Computed values

GGA-PBEsol predicts that Hg2Zn3Se2STe2 (P1) (Cm order with 54% unlike pairs) has an energy per atom referenced to the Cm-ordered phase with 46% unlike pairs of 0.885 meV/atom.